cubic Fe3Mo [Pm-3n, no. 223]; DFT (PBEsol); C44: 63.53 GPa; largest local magnetic moment (spin contribution): 2.038 Bohr magnetons; Poisson's ratio νH in the Hill approximation: 0.322; aggregate compressional wave velocity VP: 6.337 km s⁻¹; polycrystalline shear wave velocity: 3.245 km s⁻¹; Debye temperature from elastic constants: 471.3 K
tetragonal Sc2PtAl4Si2 [I4/mmm, no. 139]; SevenNet-0 (machine-learned potential); C44: 24.16 GPa; Poisson's ratio νH in the Hill approximation: 0.387; aggregate compressional wave velocity VP: 5.463 km s⁻¹; polycrystalline shear wave velocity: 2.348 km s⁻¹; Debye temperature from elastic constants: 303.8 K